PBE+D3(BJ) run on antifluorite magnesium stannide(111) surface, 3.9 Å film finished: electron affinity χ = 3.44 eV
HSE06@PBE run on InGaAl2N4(11-20) surface (No. 156), 4.9 Å film finished: electron affinity χ = 4.06 eV
DFT (PBE) run on GaAlN2 (Pmc21), (010) surface, 10.9 Å film finished: electron affinity χ = 3.53 eV
DFT (PBE) run on Bi4PO4Cl(010) surface (No. 12), 3.9 Å film finished: electron affinity χ = 3.43 eV
HSEsol run on zinc-blende AlAs (F-43m), (110) surface, 8.1 Å film finished: electron affinity χ = 4.08 eV; vs observed: AlAs (zincblende, F-43m): electron affinity = 3.5 eV (298 K)
PBE+D3(BJ) run on platinum disulfide (No. 164), two-dimensional (2D) nanosheet, 4 layers finished: electron affinity χ = 4.87 eV
DFT (PBEsol) run on TiGe2O6(001) surface (No. 5), 17.6 Å film finished: electron affinity χ = 4.27 eV
DFT (r2SCAN) run on SrCaPBr(110) surface (No. 123), 9.2 Å film finished: electron affinity χ = 2.50 eV
DFT (PBE) run on ordered Hf0.5Zr0.5O2(010) surface (No. 65), 10.4 Å film finished: electron affinity χ = 4.06 eV
hybrid DFT (HSE06) run on rock-salt potassium fluoride(001) surface, 21.2 Å film finished: electron affinity χ = 0.82 eV
DFT (PBE) run on RbScO2(11-20) surface (No. 166), 8.0 Å film finished: electron affinity χ = 1.06 eV
rev-vdW-DF2 run on ordered SnSe0.5Te0.5 (No. 12), two-dimensional (2D) nanosheet, 2 layers finished: electron affinity χ = 3.77 eV
PBE+D4 run on Mg2ZnO3(010) surface (No. 71), 4.3 Å film finished: electron affinity χ = 2.81 eV
DFT (PBE) run on GaAlNP (P3m1), (11-20) surface, 7.0 Å film finished: electron affinity χ = 3.78 eV
DFT-LDA run on sinoite (disilicon dinitride oxide), (110) surface, 9.4 Å film finished: electron affinity χ = 3.30 eV
DFT (r2SCAN) run on MgZn4S4Se(11-20) surface (No. 160), 5.8 Å film finished: electron affinity χ = 3.20 eV
HSE06@PBE run on BiSbTe3 (No. 160), two-dimensional (2D) nanosheet, 3 layers (remark: doubtful) finished: electron affinity χ = 4.30 eV
DFT (r2SCAN) run on r-boron nitride, two-dimensional (2D) nanosheet, 2 layers (remark: doubtful) finished: electron affinity χ = 0.93 eV; vs observed: BN (cubic, F-43m): electron affinity = -0.3 eV
DFT (PBEsol) run on ordered Sn0.5Ge0.25Si0.25(11-20) surface (No. 160), 8.5 Å film, hydrogen-capped finished: electron affinity χ = 3.80 eV
DFT (r2SCAN) run on CaBrCl (P2/m), (110) surface, 7.1 Å film finished: electron affinity χ = 2.09 eV
DFT (PBE) run on GeSnPCl(11-20) surface (No. 160), 5.9 Å film finished: electron affinity χ = 4.41 eV
DFT-LDA run on Ge2Sb2Te5 (Cm), (010) surface, 12.0 Å film finished: electron affinity χ = 4.31 eV
DFT (PBE) run on In6Te3SeS2, two-dimensional (2D) nanosheet (remark: doubtful) finished: electron affinity χ = 4.18 eV
MS2 run on InN, (110) film, about 11 Å thick finished: electron affinity χ = 4.82 eV
HSE06@PBE run on gallium(II) sulfide (No. 166), two-dimensional (2D) nanosheet, 1 layer finished: electron affinity χ = 3.46 eV
PBE0@PBE run on silica(110) surface (No. 82), 12.5 Å film finished: electron affinity χ = 3.58 eV; vs observed: SiO2 (amorphous): electron affinity = 0.9 eV (298 K)
HSEsol run on Sc4SeTe5, sheet finished: electron affinity χ = 4.80 eV
HSE06@PBE run on monoclinic sodium hydroxide(010) surface, 6.7 Å film finished: electron affinity χ = 1.32 eV
PBE0@PBE run on antifluorite potassium hexachloroplatinate(110) surface, 6.9 Å film finished: electron affinity χ = 4.22 eV
DFT (r2SCAN) run on Mg3Zn2O5 (Immm), (001) surface, 22.7 Å film finished: electron affinity χ = 4.09 eV
DFT (PBEsol) run on AlBN2(11-20) surface (No. 156), 8.6 Å film finished: electron affinity χ = 2.46 eV
r2SCAN+rVV10 run on 3R-MoSSe, two-dimensional (2D) nanosheet, 1 layer (remark: doubtful) finished: electron affinity χ = 3.70 eV